monoclinic SnZrO4 (Pc, monoclinic)
functional: PET-OMat-S (machine-learned potential)
cell volume per atom: 12.2 Å^3/atom

trigonal NbSi5C6 (P3m1, trigonal)
functional: WC
density of states within about 0.4 eV of the Fermi energy: 0.229 states/eV per atom

monoclinic TiWTa4C6 (C2/m, monoclinic), ε_biax = -2.4% in the (100) plane
functional: PBE
cell volume per atom: 10.6 Å^3/atom

monoclinic InYN2 (P21/m, monoclinic)
functional: HSE06@PBE
calculated VBM–CBM gap: 1.46 eV